DFT results

formula  system  theory  remark  result
clean silicon (111) surface with its 2×2 adatom–rest-atom reconstruction  surface Si atom (bonded to 3 Si, and to S of the adsorbate; 0.2 Å above the adsorbate-free surface's top heavy atom) beside reacted EtSH (split into C2H5S (on Si) and H (on Si)), θ = 0.65 nm⁻²  r2SCAN+rVV10  the real surface's full reconstruction is left out; other products may be lower  shortest Si-Si bond distance 2.45 angstrom; Si-Si bond length (max) 2.48 angstrom; substrate–adsorbate bond distance d(Si–S) 2.13 angstrom
Ru occupying an Al site at the coincidence-site-lattice Σ9 (221)[1-10] symmetric tilt boundary in CsCl-type NiAl  one solute per 0.74 nm² of GB, occupying the most loosely packed Al site  DFT-r2SCAN  not checked against measurements  E_seg vs. substitutional solute in bulk NiAl (E_seg < 0: segregation favored) -0.34 eV